Simulation summary

Q: What does DFT (PBEsol) give for Ti/W(110) (single adatom) (remark: the same calculation in r2SCAN+rVV10 missed its lab check on barriers)?
A: The hopping diffusion barrier in the easiest direction is 0.480 eV.

Task: estimate the DD-PBE0 result for the N dopant at the O site of amorphous In-Ga-O with cation ratio In:Ga = 1:2 (O site originally coordinated by Ga (1.83 Å) and two In (2.06 and 2.15 Å)) (remark: a learned potential made the glass; not checked against measurements, and a related check on crystals missed; one site in one model).
Answer: reaction energy of filling the O vacancy (negative if favourable) (from ½N2, charge 0 when empty and -1 when filled, Fermi level at the conduction band minimum) -0.76 eV and reaction energy of filling the O vacancy (negative if favourable) (from ½N2, charge +2 when empty and -1 when filled, Fermi level at the conduction band minimum) -1.97 eV

Task: estimate the CCSD(T) with measured sublimation enthalpies and rev-vdW-DF2's formation energy of the solid result for the reaction 3 IrCl(CO)3(g) + 13/2 SiH3N(CH3)2(g) → Ir3Si5(s) + 13/2 CH3NCH2(g) + 3/2 SiCl2(g) + 9 CO(g) + 13 H2(g).
Answer: reaction enthalpy at 298 K 6.46 eV

Task: estimate the scalar-relativistic r2SCAN result for the indium–iridium neutral-atom pair in isolation (lowest potential curve found, separated-atom asymptote set to zero) (remark: not checked against measurements; lacks spin-orbit coupling, which matters here).
Answer: interaction energy (1.8 Å apart) 6.241 eV, interaction energy (2 Å apart) 0.248 eV, interaction energy (2.2 Å apart) -2.008 eV and interaction energy (2.4 Å apart) -2.862 eV

Task: estimate the PBE0-D3(BJ) result for the gas-phase reaction GeH3(SH) → GeH2 + H2S.
Answer: magnitude of the transition state's imaginary frequency 962 cm-1, Ge-H distance in the transition state (breaking bond) 1.641 Å, Ge-S distance in the transition state (breaking bond) 2.532 Å and S-H distance in the transition state (forming bond) 1.709 Å

Task: estimate the transition-state theory on rev-vdW-DF2//r2SCAN+rVV10 result for the reaction [C4H11O3P]* + Ru(dmbd)(CO)3 → [C4H11O3P]Ru(dmbd)(CO)2* + CO (Ru(dmbd)(CO)3 = tricarbonyl(2,3-dimethylbutadiene)ruthenium) at a full inhibitor layer of butylphosphonic acid (bound by BuPO3H2 → PC4H10O3* + ½ H2; 5.7 per nm²) on pristine Ru(0001) (1.57 nm² surface unit cell, gas-phase pressure of 10 Pa) (remark: not checked against measurements; from a constrained structure, not a true saddle; the final products' energy is unknown; the reference layer relaxed to a lower form; with estimated vibrations).
Answer: log10 of the net rate per site in s⁻¹, ignoring competing reactions (150 °C) -83.0, log10 of the net rate per site in s⁻¹, ignoring competing reactions (250 °C) -67.7 and log10 of the net rate per site in s⁻¹, ignoring competing reactions (350 °C) -57.3

Task: estimate the DFT-LDA result for Si-doped monoclinic Hf0.5Zr0.5O2 (P21/c) with 3.12% of cation sites substituted (0 GPa, Zr16Hf15SiO64 quasirandom supercell, single configuration) (remark: not checked against measurements).
Answer: energy relative to the polar Pca21 phase -40.8 meV per formula unit

Task: estimate the RPBE//r2SCAN+rVV10 result for the reaction Zn(dmae)* + Hdmae(g) → Zn(dmae)2* + H* (on O) (dmae = 2-dimethylaminoethoxide) at a top Zn atom (originally bonded to 3 O) on clean w-ZnO(10-10) (1.34 nm^2 surface supercell) (remark: not checked against measurements; crowded by its periodic images).
Answer: reaction energy of the ligand's uptake -0.70 eV

Task: estimate the DFT (PBEsol) result for Ar_i in wurtzite GaN (at the global minimum of its migration energy profile) (remark: not checked against measurements).
Answer: lowest principal value of the elastic dipole (positive if it expands the crystal) (charge 0) 16.9 eV, middle principal value of the elastic dipole (positive if it expands the crystal) (charge 0) 16.9 eV and highest principal value of the elastic dipole (positive if it expands the crystal) (charge 0) 41.1 eV

Q: What does r2SCAN ΔSCF on r2SCAN+rVV10 geometries give for an N atom (bonded to 2 C and Hf, and to Zn of the surface) of intact adsorbed Hf(NMe2)4 on bare a-InGaZnO4 surface (adsorbate coverage of 0.86 per nm²) (remark: its lab check passed, but had no case like this; one small patch, and a learned potential made the glass; partly dissociated, with a bond stretched by over 18%)?
A: The core-level N 1s binding energy (from the vacuum level of the adsorbate-free surface, calibrated to one measured line) is 404.39 eV.

Q: What does HSE06-D3(BJ)//r2SCAN+rVV10 give for the reaction CH3* + H* → CH4(g) (recombinative desorption) at neighbouring atoms of two dimers in one row (Ge-CH3 and Ge-H) on otherwise clean Si(001)-2×1 (2.36 nm² cell) (remark: not checked against measurements; the reference surface relaxed to a lower form)?
A: The reaction energy (to the separated products) is 0.81 eV, the reaction energy (to the adsorbed products, before desorption) is 0.58 eV and the desorption energy of the gaseous product is 0.23 eV.

Q: What does HSE06 hybrid DFT give for interstitial H in the near-interface region of a pseudomorphic Al0.25Ga0.75N/GaN(0001) heterostructure (2.7 Å into the GaN from interface 1, the Ga face, (0001), of GaN against Al0.25Ga0.75N, bonded to 1 Ga + 1 N at charge +1, bonded to 3 Ga at charge -1) (remark: one site in one model; this method missed its lab check; includes rebonding)?
A: The mass-weighted displacement ΔQ between the charge states (+1/-1) is 7.6 amu^½ Å.

Q: What does ωB97M-V//ωB97X-D3(BJ) give for the gas-phase dissociation GaMe2Et⁻ → GaMe2⁻ + C2H5 (remark: not checked against measurements; the ion is at best metastable)?
A: The dissociation energy at 0 K is 1.85 eV.

Task: estimate the TASK result for interstitial O near the interface of amorphous Al2O3 on amorphous InGaZn4O7 (5.4 Å into the amorphous Al2O3 from interface 2, bonded to 1 O at charge +2, bonded to 4 Al at charge -2) (remark: one site in one model; a metastable level in HSE06; the glass itself may hold the carrier; not converged with the cell's size; its depth differs with its charge; the same calculation in HSE06 missed its lab check).
Answer: transition level above valence band of amorphous InGaZn4O7 (-1/-2) 0.47 eV

Task: estimate the transition-state theory on r2SCAN+rVV10 result for the reaction O-H* + Zr(NMe2)4 → O-Zr(NMe2)3* + HNMe2 (Zr(NMe2)4 = tetrakis(dimethylamido)zirconium) on amorphous Al2O3 surface bearing 7.2 OH groups per nm² (1.11 nm² surface unit cell, gas-phase pressure of 10 Pa) (remark: this method missed its lab check on sticking probabilities; crowded by its periodic images; one patch of a glass that a learned potential made; the slab has a lower form).
Answer: log10 of the reverse rate constant in s⁻¹ (250 °C) 5.1 and log10 of the reaction probability per collision (250 °C) 0.0

Task: estimate the r2SCAN meta-GGA result for a Zn atom (bonded to 4 O; 3.00 Å from the defect) at interstitial H (charge -1; as H on metal; nearest metals Zn at 1.7 Å, Zn at 1.9 Å, Zn at 2.3 Å, Zn at 2.8 Å and Zn at 3.0 Å) in Ga-Zn-O in the amorphous phase (Ga:Zn at. ratio 1:1) (remark: not checked against measurements; a learned potential made the glass; usually not the lowest form at this charge; includes a lasting rearrangement of the glass; without the cell's charged background, about 0.2 eV higher per unit of positive charge; with the core hole its sign may differ).
Answer: initial-state Zn 1s binding-energy shift (relative to its element's mean in the defect-free film) -0.22 eV and initial-state Zn 1s binding-energy shift (relative to the same atom without the defect) -0.03 eV

Q: What does rev-vdW-DF2 give for CdI2-type VI2 in P-3m1 (remark: open d shells are described poorly without a U)?
A: The volume is 32 Å³ per atom.

Q: What does RPBE ΔSCF on r2SCAN+rVV10 geometries give for an As atom (bonded to 3 H, and to Co of the surface) of intact adsorbed AsH3 on bare CoSi2(111), ending in a Si-Co-Si trilayer (coverage 0.91 per nm²) (remark: its lab check passed, but had no case like this; its calibration, in a metal, may not carry over)?
A: The core-level As 3d5/2 binding energy (from the Fermi level, calibrated to one measured line) is 42.54 eV.

Q: What does scalar-relativistic CCSD(T) give for the fluorine–magnesium neutral-atom pair in isolation (lowest electronic state found, head-on collision, vs. center-of-mass energy) (remark: not checked against measurements)?
A: The distance of closest approach (at 1000 eV) is 0.3153 Å and the distance of closest approach (at 3000 eV) is 0.1839 Å.

Task: estimate the r2SCAN + spin-orbit coupling result for Au2Be in I4/mmm (remark: not checked against measurements).
Answer: ballistic conductance per area (across the (001) plane) 0.792 ×10¹⁵ S/m², ballistic conductance per area (across the (100) plane) 0.833 ×10¹⁵ S/m², ballistic conductance per area (across the (110) plane) 0.807 ×10¹⁵ S/m², ballistic conductance per area (across the (101) plane) 0.822 ×10¹⁵ S/m², ballistic conductance per area (across the (111) plane) 0.823 ×10¹⁵ S/m² and ballistic conductance per area (mean over all planes) 0.823 ×10¹⁵ S/m²

Q: What does r2SCAN-D4//ωB97X-D3(BJ) give for the gas-phase dissociative ionization e⁻ + W(C2H4)(CO)5 → W(C2H4)(CO)4 + CO⁺ + 2 e⁻ (remark: not checked against measurements)?
A: The thermochemical threshold energy at 0 K is 15.55 eV.

Task: estimate the ωB97M-V//ωB97X-D3(BJ) result for gaseous CrOCl3⁺ (cation of: trichlorooxochromium).
Answer: ground-state spin multiplicity 1

Q: What does r2SCAN+rVV10 give for C2/m β-Ga2O3 as a free-standing (001) film of 6 cation layers (orientation referred to a 12.2 Å × 3.0 Å × 5.8 Å cell, 2×1 periodic cell, after adsorption of 4 HF per 37 Å² on each face) (remark: not checked against measurements)?
A: The surface energy (mean of both faces, relative to the crystal and free HF at 0 K) is -0.9 J/m², the energy relative to the bulk β (C2/m) phase and free HF at 0 K is -172.3 meV per cation and the energy change from the bare film (per HF taken up, negative if favorable) is -1.604 eV.

Q: What does HSE06 hybrid DFT give for B_Si in alpha-quartz SiO2 (charge 0, spin 1/2, about C1 symmetry, nucleus: Si with 4 O at 1.60 to 1.66 Å, 1.66 Å from the atom with the most spin) (remark: the isotropic part lacks core polarization)?
A: The principal ²⁹Si hyperfine value (smallest in size) is 37.7 MHz, the principal ²⁹Si hyperfine value (middle in size) is 40.0 MHz and the principal ²⁹Si hyperfine value (largest in size) is 40.9 MHz.